Simulation summary

At the HSE06-D3(BJ)//r2SCAN+rVV10 level, the reaction O-H* + SiMe(OMe)3 + H2O → O-SiMe(OMe)2* + MeOH + H2O (first ligand exchange) on α-cristobalite SiO2(101) at a hydroxyl coverage of 4.9 nm⁻² (one OH per silanol Si) (slab area 1.63 nm² per cell) shows a calculated band gap of the thin slab before the reaction step (surface states included) of 7.75 eV, an ε_HOMO of the starting slab relative to the vacuum level of -9.20 eV, an E_LUMO − E_vac of the slab before reaction of -1.44 eV, a calculated electronic gap of the thin slab model with its surface states in the TS structure of 5.81 eV, a calculated electronic gap of the thin slab model with its surface states following the reaction and release of any volatile product of 6.78 eV and a top of the slab's occupied states referenced to vacuum after the step once any gaseous product has left of -7.94 eV.